| formula | system | theory | remark | barrier height measured from the adsorbed state [eV] |
|---|---|---|---|---|
| clean Ru(0001) | reaction Ru(PhEt)(Et-chd) → Ru(PhEt)* + Et-chd* (Ru(PhEt)(Et-chd) = (1-ethyl-1,4-cyclohexadiene)(ethylbenzene)ruthenium), 1.01 nm² supercell | optB88-vdW//r2SCAN+rVV10 | r2SCAN+rVV10 missed its lab check on barriers; a higher saddle may lie on the way; crowded by its periodic images; the adsorbed molecule has a nearly broken bond | 0.97 |